DFT results

r2SCAN+rVV10 predicts that a single Cl adatom on the W(100) surface (remark: the slab's magnetism may be an artefact) has a nearest W neighbor distance at the minimum-energy binding site of 2.48 Å, an adatom height at the lowest-energy site, relative to the outermost atom of the clean surface of 2.13 Å, a Bader partial charge at the energetically preferred site of -0.65 e and an adatom spin moment magnitude (Hirshfeld) at the preferred adsorption site of 0.00 Bohr magnetons.